Simulation summary

## tetragonal CrNb2 (space group I4/mmm), neutral H_i defect, 27-atom simulation cell, Cr-rich chemical potentials
r2SCAN results
formation energy: -0.34 eV

## monoclinic Nb4Ta4AsP7 (space group Cm), neutral V_Nb defect (site 4 of 4), 32-atom host supercell, chemical potentials taken from the elemental phases
PBEsol results
formation energy: 4.82 eV